At the PET-MAD-S 1.6 (machine-learned potential) level, Al$_{4}$N$_{3}$F$_{3}$(1 0 0) surface (C2, #5) (16.4 Å thick) shows a surface energy of 1.9 J m-2.
According to PBE+D3(BJ), a 2D sheet of SnPtS$_{4}$ (C2/m, #12) (2L) has a conduction band minimum below the vacuum level of 5.0 eV.